Computed values

LAK on r2SCAN geometries predicts that an O atom (bonded to 3 Ga; 3.04 Å from the defect) at interstitial H (charge -1; as a hydroxyl; nearest metals Ga at 2.5 Å, Ga at 2.5 Å, Ga at 2.8 Å, Ga at 2.9 Å and In at 3.0 Å) in amorphous InGaZnO4 (remark: such values missed their lab check; a learned potential made the glass; metals trap two of the electrons, and in HSE06 such forms are almost never as stable as charge +1; includes a lasting rearrangement of the glass) has a ¹⁷O QCC (C_Q) of 3.55 MHz.